DFT results

When atomic O coadsorbed with 4.0 preadsorbed C atoms per nm² on Rh(111) (A = 1.01 nm²) is calculated with rev-vdW-DF2, the net adsorbate charge (Bader partitioning of the electron density) is -0.72 e, the ΔWF on adsorption is 0.13 eV and the top harmonic vibrational frequency of the adsorbed species is 509 cm^-1.

When MoCl₅ on an initially clean (110) surface of RuO₂ (undissociated, 0.85 molecules/nm²) is calculated with r2SCAN+rVV10 (remark: the slab's magnetism is unchecked; the slab's magnetism is probably much exaggerated; at best metastable, as a reacted form is lower in r2SCAN+rVV10), the Bader net charge on the adsorbed molecule or its fragments is -0.37 e, the adsorbate-induced work-function shift, Δφ is 0.56 eV and the absolute value of the Hirshfeld magnetic moment on the adsorbate is 1.75 Bohr magnetons.

We ran rev-vdW-DF2 on Mo(N(CH3)2)3 adsorbed on Mo(110) and found that its net adsorbate charge (Bader partitioning of the electron density) is -0.38 e, its ΔWF on adsorption, 1.75 nm² per adsorbate is -0.92 eV and its top harmonic vibrational frequency of the adsorbed species is 2994 cm^-1.

We ran rev-vdW-DF2 on Ru(tmm)(CO)3 adsorbed on Ru(0001) precovered with 3.1 tmm per nm² (1.59 nm² cell, tmm: trimethylenemethane) and found that its net adsorbate charge (Bader partitioning of the electron density) is -0.02 e, its ΔWF on adsorption is 0.11 eV and its top harmonic vibrational frequency of the adsorbed species is 3134 cm^-1.

We ran r2SCAN+rVV10 on WF6 adsorbed on bare GaN(10-10) (coverage 1.01 per nm², intact) (remark: partly dissociated, with a bond stretched by over 18%) and found that its Bader net charge on the adsorbed molecule or its fragments is -0.59 e and its VL shift upon adsorption is 0.93 eV.

We ran rev-vdW-DF2 on CHCHCC adsorbed on Mo/N-terminated β-Mo2N(001) and found that its net adsorbate charge (Bader partitioning of the electron density) is -1.65 e, its ΔWF on adsorption, 1.08 nm² per adsorbate is 0.05 eV and its top harmonic vibrational frequency of the adsorbed species is 2987 cm^-1.

We ran rev-vdW-DF2 on CH/IrSi(011), Si-terminated, axes b < a < c and found that its net adsorbate charge (Bader partitioning of the electron density) is -0.93 e, its ΔWF on adsorption, 1.57 nm² per adsorbate is -0.07 eV and its top harmonic vibrational frequency of the adsorbed species is 3050 cm^-1.

We ran r2SCAN+rVV10 on EtOH adsorbed on bare wurtzite ZnO(10-10) (undissociated, 0.75 molecules/nm²) and found that its Bader net charge on the adsorbed molecule or its fragments is 0.03 e and its VL shift upon adsorption is -0.53 eV.

We ran r2SCAN+rVV10 on H2O adsorbed on Si(100)-(2×1), with one NH2 and one H on each dimer, and every NH2 on the same side of the row (coverage 0.85 per nm², intact) and found that its Bader net charge on the adsorbed molecule or its fragments is -0.05 e and its VL shift upon adsorption is -0.06 eV.

When adsorbed CH₃CH₂CHC on Co(0001) is calculated with rev-vdW-DF2, the net adsorbate charge (Bader partitioning of the electron density) is -0.52 e, the ΔWF on adsorption, 0.85 nm² per adsorbate is -0.61 eV and the top harmonic vibrational frequency of the adsorbed species is 3013 cm^-1.

When tBuCOOH adsorbed on amorphous SiO2 with 4.1 Si-CH3 per nm² (undissociated, 0.69 molecules/nm²) is calculated with r2SCAN+rVV10 (remark: one small patch, and a learned potential made the glass; at best metastable, as a reacted form is lower in r2SCAN+rVV10), the Bader net charge on the adsorbed molecule or its fragments is -0.02 e and the VL shift upon adsorption is 0.01 eV.

When 4-hydroxypent-3-en-2-one (acetylacetone enol) adsorbed on the bare AlN (101̄0) facet (undissociated, 1.08 molecules/nm²) is calculated with r2SCAN+rVV10 (remark: at best metastable, as a reacted form is lower in r2SCAN+rVV10), the Bader net charge on the adsorbed molecule or its fragments is -0.70 e and the VL shift upon adsorption is -0.65 eV.

When pyrrole adsorbed on bare anatase TiO2(101) (undissociated, 0.86 molecules/nm²) is calculated with r2SCAN+rVV10, the Bader net charge on the adsorbed molecule or its fragments is 0.10 e and the VL shift upon adsorption is -0.35 eV.

We ran rev-vdW-DF2 on surface-bound SiH₃ on silicon-terminated Mo₃Si(110) and found that its net adsorbate charge (Bader partitioning of the electron density) is -0.31 e, its ΔWF on adsorption, 1.35 nm² per adsorbate is -0.17 eV and its top harmonic vibrational frequency of the adsorbed species is 2189 cm^-1.

When the CHC adsorbate on the N/Ti-terminated TiN(100) facet is calculated with rev-vdW-DF2, the net adsorbate charge (Bader partitioning of the electron density) is -0.67 e, the ΔWF on adsorption, 1.07 nm² per adsorbate is 0.56 eV and the top harmonic vibrational frequency of the adsorbed species is 3343 cm^-1.

When H2Se adsorbed on bare CoSi2(111), ending in a Si-Co-Si trilayer (coverage 0.91 per nm², intact) is calculated with r2SCAN+rVV10 (remark: at best metastable, as a reacted form is lower in r2SCAN+rVV10), the Bader net charge on the adsorbed molecule or its fragments is 0.15 e and the adsorbate-induced work-function shift, Δφ is -0.65 eV.